Simulation summary

## the gas-phase dissociative ionization e⁻ + BMe2(NHtBu) → BMe(NHtBu)⁺ + CH3 + 2 e⁻
CCSD(T)//ωB97X-D3(BJ) results
remark: not checked against measurements
thermochemical threshold at 0 K: 9.89 eV

## hydroxylated monoclinic HfO2(001) surface (7.6 bridging OH/nm²), F atom (bonded to Hf of the surface; F-surface Hf 1.99 Å) of reacted NF3 (split into NO (with O from the slab, on O) and 3 × F (on Hf)), adsorbate coverage of 0.95 per nm²
PBEsol ΔSCF on r2SCAN+rVV10 geometries results
remark: its lab check passed, but had no case like this; other products may be lower
F 1s binding energy (referenced to the vacuum level of the adsorbate-free surface, calibrated to one measured line): 689.11 eV